According to r²SCAN, Sc3NiIr2 in P-3m1, No. 164 has an unsigned on-site spin magnetic moment (Ni, w/ SOC) of 0.44 μB.

According to r²SCAN, TaNiVS4 in Imma, No. 74 has an unsigned on-site spin magnetic moment (Ni, w/ SOC) of 0.61 μB, an unsigned on-site spin magnetic moment (V, w/ SOC) of 1.90 μB and a total spin magnetization with SOC of 1.70 μB per formula unit.

According to r²SCAN, SrCrU2N5 in Immm, No. 71 has an unsigned on-site spin magnetic moment (Cr, w/ SOC) of 1.86 μB and an unsigned on-site spin magnetic moment (U, w/ SOC) of 0.66 μB.

At the r²SCAN level, Hf3Co2Ni in Cmmm, No. 65 shows an unsigned on-site spin magnetic moment (Co, w/ SOC) of 1.44 μB, an unsigned on-site spin magnetic moment (Ni, w/ SOC) of 0.36 μB and a total spin magnetization with SOC of 0.58 μB per formula unit.

According to r²SCAN+rVV10, KPa2S5 in Immm, No. 71 has an unsigned on-site spin magnetic moment (Pa, w/ SOC) of 0.40 μB and a total spin magnetization with SOC of 0.91 μB per formula unit.

At the r²SCAN level, Pu4Sb2AsN2 in C2/m, No. 12 shows an unsigned on-site spin magnetic moment (N, w/ SOC) of 0.23 μB.

At the r²SCAN level, Ti2Zn2Sn in Cmmm, No. 65 shows an unsigned on-site spin magnetic moment (Ti, w/ SOC) of 0.31 μB.

According to r²SCAN, BaNpNbO6 in P-31c, No. 163 has an unsigned on-site spin magnetic moment (Np, w/ SOC) of 1.67 μB and a total spin magnetization with SOC of 1.85 μB per formula unit.

At the r²SCAN+rVV10 level, LaAmCl6 in P-6, No. 174 shows an unsigned on-site spin magnetic moment (Am, w/ SOC) of 5.64 μB and a total spin magnetization with SOC of 5.83 μB per formula unit.

According to r²SCAN, Ba2Ti3Ir4O18 in P21/c, No. 14 has an unsigned on-site spin magnetic moment (Ir, w/ SOC) of 0.38 μB.

At the r²SCAN level, Na3NpS4 in P2/c shows an unsigned on-site spin magnetic moment (Np, w/ SOC) of 2.19 μB.

According to r²SCAN+rVV10, Cd3MnTe4 in Pmm2 has an unsigned on-site spin magnetic moment (Mn, w/ SOC) of 4.36 μB.